Calculated properties

* hafnium(III) nitride (HfN) (I4/mmm, No. 139), neutral V(Hf) center, 32-atom supercell at -1% equibiaxial strain parallel to (001), Hf-rich growth conditions: PET-OMat-S (machine-learned potential) energy of formation 1.83 eV
* ordered Al0.75Ga0.25P (P-43m, No. 215), neutral V(Al) center, supercell size: 32 atoms: r2SCAN+D4 (remark: doubtful) cell spin magnetic moment 3 μ_B, largest on-site spin moment 0.305 μ_B